Computed values

Within LDA on r2SCAN+rVV10 geometries, a freestanding (001)-oriented ZrO2 thin film 6 cation layers thick, cut from the ferroelectric orthorhombic Pca2_1 phase (c-axis polarization, per 27 Å² cell: 1 extra NH2⁻ on the positive side, 1 extra H⁺ on the negative side) (remark: not checked against measurements; sensitive to the arrangement of H) is found to have a vacuum level on the side the polarization points toward minus that on the opposite side of -1.35 eV. a freestanding (011)-oriented Hf0.5Zr0.5O2 thin film 8 cation layers thick, cut from the ferroelectric orthorhombic Pca2_1 phase (polar axis c, Hf and Zr in alternate planes, at +3% biaxial strain, with 1 × (OH⁻ added on the positive face and H⁺ added on the negative face) per 40 Å² cell) was studied in r2SCAN on r2SCAN+rVV10 geometries (remark: not checked against measurements; sensitive to the arrangement of H), where its vacuum level on the side the polarization points toward minus that on the opposite side equals 1.78 eV. Within PBEsol on r2SCAN+rVV10 geometries, a freestanding (111)-oriented HfO2 thin film 2 cation layers thick, cut from the ferroelectric orthorhombic Pca2_1 phase (polarization along c, H2O adsorbed on both sides, 4 per side per 45 Å² surface cell) (remark: not checked against measurements; some molecules are loosely bound and turn easily; sensitive to the arrangement of H) is found to have a vacuum level on the side the polarization points toward minus that on the opposite side of -0.30 eV.